Formula	Space group	System	Theory	Remark	Result
OH-terminated amorphous Al2O3 (7.2 OH nm⁻²)	-	reaction [C4H9O3P]H* + HfCl4 → [C4H9O3P]HfCl3* + HCl at a full inhibitor layer of butylphosphonic acid (bound by BuPO3H2 + OH* → PC4H10O3* + H2O; 5.4 per nm²), less one molecule per cell,, 1.11 nm² cell, gas at 10 Pa	transition-state theory on ωB97M-V//r2SCAN+rVV10	not checked against measurements; a chelated product may be lower; one patch of a glass that a learned potential made; the reference layer relaxed to a lower form; the slab has a lower form; with estimated vibrations	log10 of the net rate per site in s⁻¹, ignoring competing reactions (150 °C) 2.0; log10 of the net rate per site in s⁻¹, ignoring competing reactions (250 °C) 1.5; log10 of the net rate per site in s⁻¹, ignoring competing reactions (350 °C) 1.2
gas-phase reaction In(vinyl)Cl2 → InHCl2 + C2H2	-	-	CCSD(T)//PBE0-D3(BJ)	not checked against measurements	reaction enthalpy at 298 K 160.2 kJ/mol
monoclinic (P21/c) HfO2 with Mg on 6.25% of the cation sites and Ta on 12.5% of the cation sites	-	stress-free, one quasi-random Hf26Ta4Mg2O64 cell	r2SCAN	not checked against measurements	shortest edge of the pseudocubic cell 5.088 Å; middle edge of the pseudocubic cell 5.156 Å; longest edge of the pseudocubic cell 5.276 Å
rutile TiO2	P42/mnm	vacancy of Ti, charge -1, spin 1/2, about C1 symmetry	r2SCAN on HSE06 geometries	this charge is never the stable one; the state is in doubt	net spin on all the O atoms 1.01 electrons; net spin on all the Ti atoms -0.01 electrons
AlNi	Pm-3m	Pd on the Ni site	PBEsol + defect scattering theory	not checked against measurements; may not be converged with the cell's size	residual resistivity in the dilute limit 0.271 μΩ cm per at.%
formation of Al(CH3CH(CH2)CH3)* and Br* from Al(CH3CH(CH2)CH3)Br* on the Al-terminated (110) facet of Al3Ti	-	-	RPBE//rev-vdW-DF2	this method puts whole depositions too far uphill	reaction energy (each species adsorbed separately) 0.12 eV
thermal ALD of Rh on Rh(111) using sequential pulses of Rh(acac)3, CH3CH2I and H2	-	doses: 10 Pa for 2 s then 100 Pa for 10 s then 100 Pa for 10 s, with 5 s purges, acac: acetylacetonate	a mean-field microkinetic model on r2SCAN+rVV10//rev-vdW-DF2 (worse than guessing on published processes)	this model missed its lab check; the model has no sink for the precursor's carbon, so any that stays limits growth; the slab's lower magnetic state isn't used	lowest temperature of the ALD window (scanned from 50 to 400 °C) 225 °C
thermal ALD of CuAl2 on Al-terminated θ-CuAl2(001) from Cu(P(CH3)3)(acac), then Al(CH3)3	-	doses: 10 Pa for 2 s then 100 Pa for 10 s, with 5 s purges, acac: acetylacetonate	a mean-field microkinetic model on rev-vdW-DF2 (worse than guessing on published processes)	this model missed its lab check; the precursor already loosens a ligand as it lands; the model has no sink for the precursor's carbon, so any that stays limits growth; saturation is unsure, as dense layers rebuild the surface; the cycles deposit an excess of the co-reactant's metal, with solid Al2O3 favoured; the co-reactant alone keeps depositing its own metal	net Al growth per cycle (400 °C) 3.6 atoms/nm²; net Cu growth per cycle (400 °C) 0.00 atoms/nm²
dissociative electron ionisation of an isolated GaCl3(OH2) molecule into GaCl2(OH2)⁺, atomic chlorine and 2 outgoing electrons	-	-	PBE0-D3(BJ)//ωB97X-D3(BJ)	not checked against measurements	thermochemical threshold energy at 0 K 11.27 eV
CH3CHCHC(CH3)O on Si-terminated CoSi2(111)	-	-	r2SCAN+rVV10//rev-vdW-DF2	the same calculation in rev-vdW-DF2 missed its lab check on binding energies	harmonic free energy of adsorption at 10 Pa (200 °C) -0.56 eV; harmonic free energy of adsorption at 10 Pa (300 °C) -0.25 eV; harmonic free energy of adsorption at 10 Pa (400 °C) 0.06 eV
aqueous conversion of [TiO(OH)4]²⁻ (distorted square pyramidal, singlet) to [TiO2(OH)2]²⁻ (tetrahedral, singlet)	-	balanced by liquid water	LC-ωPBE-D3(BJ)/SMD//B3LYP-D4 with no outer waters	not checked against measurements	standard Gibbs energy change at 25 °C 15.7 kJ/mol
Ni in place of one Si atom 4.2 Å below the Ru/Si-terminated CsCl-type RuSi(110) surface	-	-	BEEF-vdW on rescaled rev-vdW-DF2 geometries	the same calculation in rev-vdW-DF2 missed its lab check on pure metals	substitution energy (Ni taken from ferromagnetic solid Ni, Si returned to solid Si) 1.34 eV
isolated neutral N–P atom pair	-	lowest electronic state found, head-on collision, by centre-of-mass energy	scalar-relativistic MP2	not checked against measurements	distance of closest approach (at 1000 eV) 0.3117 Å; distance of closest approach (at 3000 eV) 0.1813 Å
beta-Ga2O3	-	C in an interstitial position, charge +4, Cs symmetry, local vibrational mode: the 2nd highest of 4 found about its light atoms	r2SCAN	its lab check passed, but had no case like this; further local modes may be missing	isotope shift of the harmonic wavenumber (¹³C in place of ¹²C at the defect's C) -38.6 cm-1
the reaction NiCp2* → Ni(cyclo[CCHCHCHCH])(Cp)* + H* on Si-terminated NiSi2(111)	-	-	harmonic transition-state theory on r2SCAN+rVV10//rev-vdW-DF2	the same calculation in rev-vdW-DF2 missed its lab check on barriers	log10 of the forward rate constant in s⁻¹ (200 °C) 5.7; log10 of the forward rate constant in s⁻¹ (300 °C) 7.2; log10 of the forward rate constant in s⁻¹ (400 °C) 8.3; log10 of the backward rate constant in s⁻¹ (300 °C, per site at unit coverages) -4.0; log10 of the reaction probability per collision from the gas (300 °C) -3.0
hexagonal GaN	-	Al on the Ga site neighboring H in an interstitial position, charge -1, atom: Ga with 1 H at 1.84 Å and 4 N at 1.97 to 2.03 Å, 1.8 Å from the defect	r2SCAN ΔSCF	such values missed their lab check, which had only other elements	core-level Ga 2p binding-energy shift (relative to the perfect crystal) -0.68 eV; initial-state part of the Ga 2p shift (relative to the perfect crystal) -0.67 eV; final-state (screening) part of the Ga 2p shift (relative to the perfect crystal) -0.01 eV